[r2SCAN] orthorhombic YScGe2 (yttrium scandium germanide) (Pmc2_1), (010)-oriented surface, 16.7 Å film: E_surf = 1.5 J m⁻²
[r2SCAN] monoclinic HfNb2C2 (hafnium niobium carbide) (C2/m): lattice constant a = 5.429 angstrom, unit cell dimension b = 9.860 angstrom, c-axis lattice parameter = 3.227 angstrom
[r2SCAN] tetragonal BaPd4Ge4 (barium palladium germanide) (I4/m): computed E_g = 0.0 eV
[PET-OMat-S (machine-learned potential)] tetragonal Sr2PtAuN (strontium platinum gold nitride) (P4/mmm), neutral vacant N site (VN), 30-atom cell, from the pure elements: formation energy = 1.5 eV
[r2SCAN+D3(BJ)] monoclinic Mo3 Nb1 S2 Se6 (Cm), neutral S antisite on the Se site (SSe) (site 2 of 6), 24-atom cell: electronic DOS in a window of about ±0.4 eV centered on the Fermi energy = 0.293 states/eV per atom
[HSE06] orthorhombic O1 S2 Sb2 (110) surface (Cmc2_1), 7.4 Å film: computed smallest direct gap = 2.936 eV
[HSE06] Hf3TaSe8 (hafnium tantalum selenide), neutral vacant Se site (VSe) (site 1 of 4) in a sheet, 36-atom cell, from the pure elements (remark: doubtful: it includes the strain energy of another functional's geometry): formation energy = 2.7 eV
[r2SCAN+SOC] triclinic As2 Cu6 P1 S7 (P1), close pair (remark: doubtful: it includes the strain energy of another functional's geometry): E(pair) − E(isolated defects) = -0.131 eV
[r2SCAN+rVV10] tetragonal NiCu4 intermetallic (I4/mmm), (101)-oriented surface, 9.9 Å film: E_vac − E_F = 4.6 eV
[r2SCAN] RuAsSe (P21/c), (110) surface, 8.2 Å film: mean nearest-neighbour distance = 2.381 angstrom, slab thickness between the outermost nuclei = 8.108 angstrom, closest atom–atom distance = 2.309 angstrom
[r2SCAN+SOC] tetragonal Hf5Se4 (hafnium selenide) (I4/m): electronic DOS in a window of about ±0.4 eV centered on the Fermi energy = 0.480 states/eV per atom
[r2SCAN+SOC] V4MnAl (P4/mmm): electronic DOS in a window of about ±0.4 eV centered on the Fermi energy = 1.072 states/eV per atom
[HISS] tetragonal Ge1 Si5 Sn4 (I-4m2), neutral Si antisite on the Sn site (SiSn) (site 1 of 2), 30-atom cell: computed maximum gap around the Fermi energy = 1.006 eV, computed E_LUMO − E_HOMO = 1.006 eV
[vdW-DF] cubic PdSe2, Pb atom occupying a Pd lattice site (PbPd), 1 in 8: electronic DOS in a window of about ±0.4 eV centered on the Fermi energy = 0.541 states/eV per atom
[HSE06] tetragonal ZrAg5 intermetallic (P4/mmm): computed E_g = 0.0 eV
[MVS] tetragonal MgRh2Ga4 intermetallic (P4_2/mnm), neutral vacant Rh site (VRh), 28-atom cell: electronic DOS in a window of about ±0.4 eV centered on the Fermi energy = 0.353 states/eV per atom